Formula & Symmetry & Case & Method & Result & lab value \\
\hline
ScInTe2 & P-3m1 & 3 + 3 superlattice & optPBE-vdW & DOS within ~0.4 eV of E$_F$ 0.437 states/eV per atom & - \\
V2Cu2AlIn & P4/nmm & 2 + 2 superlattice & optB88-vdW & DOS within ~0.4 eV of E$_F$ 0.575 states/eV per atom & - \\
rhombohedral Ba$_2$Cu$_3$ & #166 & - & r2SCAN & DOS within ~0.4 eV of E$_F$ 0.518 states/eV per atom & - \\
cubic PtAg$_3$ & #221 & - & r2SCAN & DOS within ~0.4 eV of E$_F$ 0.273 states/eV per atom & - \\
trigonal V$_2$Cr$_2$GaSnC$_2$ & #164 & superlattice with 2/2 periodicity & PBEsol & DOS within ~0.4 eV of E$_F$ 0.842 states/eV per atom; spin polarization around the Fermi energy 2.00 %; largest local magnetic moment (spin contribution) 0.437 μB & - \\
trigonal HfVSe$_4$ & #164 & superlattice with 2/2 periodicity & rev-vdW-DF2 & DOS within ~0.4 eV of E$_F$ 0.504 states/eV per atom; spin polarization around the Fermi energy 58.87 %; largest local magnetic moment (spin contribution) 1.207 μB & - \\
hexagonal TiCu$_2$ & #191 & - & HSE06 & DOS within ~0.4 eV of E$_F$ 0.502 states/eV per atom & - \\
NiPdAl & P4/nbm & 2 + 2 superlattice & HSE12s & DOS within ~0.4 eV of E$_F$ 0.315 states/eV per atom & - \\
body-centered tetragonal In & - & - & HSE12s & DOS within ~0.4 eV of E$_F$ 0.395 states/eV per atom & - \\
tetragonal MnCo$_2$Sn & #123 & - & HSE06 & DOS within ~0.4 eV of E$_F$ 0.413 states/eV per atom; spin polarization around the Fermi energy -38.44 %; largest local magnetic moment (spin contribution) 4.045 μB & MnCo2Sn (L2_1, Fm-3m): ordered moment = 4 μB (for Mn) \\
orthorhombic CoCuPtAl$_2$ & #31 & superlattice with 2/2 periodicity & PBEsol & DOS within ~0.4 eV of E$_F$ 0.567 states/eV per atom & - \\
Hf2Sc2IrNi2Zn & R-3m & 2 + 2 superlattice & TM & DOS within ~0.4 eV of E$_F$ 0.730 states/eV per atom & - \\
monoclinic Mg$_2$Co$_2$Ga$_3$ & #12 & - & r2SCAN & DOS within ~0.4 eV of E$_F$ 0.563 states/eV per atom & - \\
orthorhombic Ta$_3$Ti$_3$WIr$_5$ & #65 & superlattice with 2/2 periodicity & r²SCAN+SOC & DOS within ~0.4 eV of E$_F$ 0.683 states/eV per atom & - \\
orthorhombic CrHfTaC$_3$ & #44 & - & r2SCAN & DOS within ~0.4 eV of E$_F$ 0.269 states/eV per atom; spin polarization around the Fermi energy 37.71 %; largest local magnetic moment (spin contribution) 2.473 μB & - \\
tetragonal MnCo$_3$Al$_2$Ga$_2$ & #99 & superlattice with 2/2 periodicity & MS2 & DOS within ~0.4 eV of E$_F$ 0.374 states/eV per atom; spin polarization around the Fermi energy 7.98 %; largest local magnetic moment (spin contribution) 2.292 μB & - \\
hexagonal Ni$_3$Sn & - & - & HSE06 & DOS within ~0.4 eV of E$_F$ 0.370 states/eV per atom & - \\
WNiRh & Amm2 & 1 + 1 superlattice & r2SCAN & DOS within ~0.4 eV of E$_F$ 0.663 states/eV per atom & - \\
A15 Nb$_3$Ge & #223 & - & PBEsol & DOS within ~0.4 eV of E$_F$ 1.112 states/eV per atom & - \\
tetragonal Sc$_2$NiPd & #123 & superlattice with 3/3 periodicity & r2SCAN & DOS within ~0.4 eV of E$_F$ 0.644 states/eV per atom & - \\
tetragonal ordered W$_{0.5}$Mo$_{0.5}$Ru & #123 & - & r2SCAN & DOS within ~0.4 eV of E$_F$ 0.938 states/eV per atom & - \\
orthorhombic RuAl$_2$ & #62 & - & revTPSS & DOS within ~0.4 eV of E$_F$ 0.382 states/eV per atom & - \\
tetragonal Mo$_6$AlPt & #115 & superlattice with 2/2 periodicity & v2-sregTM & DOS within ~0.4 eV of E$_F$ 0.778 states/eV per atom & - \\
tetragonal Y$_3$ZnN & #123 & - & WC & DOS within ~0.4 eV of E$_F$ 0.872 states/eV per atom & - \\